[B2GP-PLYP-D3(BJ)//ωB97X-D3(BJ)] gaseous Ni(OH)(dmap), name: (1-dimethylamino-2-propoxo)(hydroxo)nickel (remark: not checked against measurements; spin-contaminated; an electronic state is unsure): vertical electron affinity = -0.40 eV, adiabatic electron affinity = -0.08 eV, anion vertical detachment energy = 0.37 eV
[B2GP-PLYP-D3(BJ)//ωB97X-D3(BJ)] gaseous Co(NH2)(iPr-amd), name: amido(N,N'-diisopropylacetamidinato)cobalt (remark: not checked against measurements; spin-contaminated; an electronic state is unsure): vertical electron affinity = -0.39 eV, adiabatic electron affinity = 0.04 eV, anion vertical detachment energy = 0.55 eV
[ωB97M-V//ωB97X-D3(BJ)] gaseous CrO2H(NMe2), name: (dimethylamido)hydridodioxochromium (remark: not checked against measurements; unsure, as CCSD(T) disagrees; the double hybrid and the other functionals disagree): vertical electron affinity = 1.64 eV, adiabatic electron affinity = 2.24 eV
[ωB97M-V//ωB97X-D3(BJ)] gaseous MnCp(CO)(OH2), name: aqua(carbonyl)(cyclopentadienyl)manganese (remark: not checked against measurements; a ground state's spin is unsure; spin-contaminated): vertical electron affinity = 0.04 eV, adiabatic electron affinity (the anion is in loosely held pieces) = 0.68 eV